First-principles data

| Compound | Case | Theory | Remark | Final-state Zn–O bond length (new bond) [Å] | Final-state C–Zn bond length (new bond) [Å] |
|---|---|---|---|---|---|
| unpassivated a-InGaZnO<sub>4</sub> surface | reaction ZnEt2 → ZnEt* + Et* (dissociative adsorption), periodic cell with a 1.16 nm² cross section | r2SCAN+rVV10 | one patch of a glass that a learned potential made | 2.10 | 1.99 |